Ca$_4$AsCl$_5$ (001) surface (#12) / DFT-r2SCAN / valence band maximum below the vacuum level 5.03 eV
HfTa3Ga2 (Fmm2), (133) surface / DFT-r2SCAN / surface energy 2.79 J/m^2